Task: estimate the DFT (r2SCAN) result for NaAg3Sc4S8 (space group C2).
Answer: λ (r2SCAN, 0.05 holes/atom) 0.44, r2SCAN logarithmically averaged phonon energy ħω_log at a doping of 0.05 holes per atom 11.2 meV, anisotropic Tc at a doping of 0.05 holes per atom (r2SCAN) 0.8 K and superconducting Tc at 0.05 holes/atom (r2SCAN) 0.7 K

Q: What does DFT (r2SCAN) give for ordered In0.75Ga0.25N (space group Cm)?
A: The λ (r2SCAN, 0.05 holes/atom) is 0.12, the r2SCAN logarithmically averaged phonon energy ħω_log at a doping of 0.05 holes per atom is 22.9 meV, the anisotropic Tc at a doping of 0.05 holes per atom (r2SCAN) is 0.0 K and the superconducting Tc at 0.05 holes/atom (r2SCAN) is 0.0 K.

Q: What does DFT (r2SCAN) give for Ba3Sr2In2Se6 (space group R-3m)?
A: The λ (r2SCAN, 0.05 holes/atom) is 0.93, the r2SCAN logarithmically averaged phonon energy ħω_log at a doping of 0.05 holes per atom is 5.7 meV, the anisotropic Tc at a doping of 0.05 holes per atom (r2SCAN) is 4.1 K and the superconducting Tc at 0.05 holes/atom (r2SCAN) is 4.1 K.